Zn<sub>2</sub>SSe in P3m1, [11-20] axis strained uniaxially by +1.5% / AM05 / energy relative to the unstrained cell 1.148 meV/atom / uniaxial stress, positive in tension 1.249 GPa
trigonal Te, [0001] axis strained uniaxially by +3.6% / SevenNet-l3i5+D3(BJ) (machine-learned potential) (remark: doubtful: it relaxed to a cell whose proportions differ from the given one's by over 8%) / energy relative to the unstrained cell 0.327 meV/atom / uniaxial stress, positive in tension 0.103 GPa
BiSbI<sub>6</sub>, two-dimensional structure, uniaxial strain of +1% parallel to the shortest primitive vector / PET-OMat-S (machine-learned potential) / energy relative to the unstrained cell 0.205 meV/atom / uniaxial stress, positive in tension 0.098 N/m
Al<sub>4</sub>PAs<sub>2</sub>Sb in Pmm2, [100] axis strained uniaxially by +2.4% / PBE+D4 / energy relative to the unstrained cell 4.277 meV/atom / uniaxial stress, positive in tension 2.385 GPa
K<sub>6</sub>Si<sub>2</sub>O<sub>7</sub> in P2<sub>1</sub>/c, +4.5% (100) biaxial strain / r²SCAN / energy relative to the unstrained cell 16.37 meV/atom / mean in-plane stress, positive in tension 3.433 GPa
LaAgZnAs<sub>2</sub> in P3m1, sheared by +5.4% between the [1-100] and [0001] axes / GGA-PBE / energy relative to the unstrained cell 1.641 meV/atom / shear stress 0.649 GPa
stishovite (SiO<sub>2</sub>), -3.6% [110] uniaxial strain, lateral dimensions fixed / MACE-MPA-0 (machine-learned potential) / energy relative to the unstrained cell 21.06 meV/atom / uniaxial stress, positive in tension -24.30 GPa
Ga<sub>2</sub>AlBP<sub>4</sub> in Pm, -1.5% (001) biaxial strain / PET-MAD-S 1.6 (machine-learned potential) / energy relative to the unstrained cell 5.522 meV/atom / mean in-plane stress, positive in tension -3.339 GPa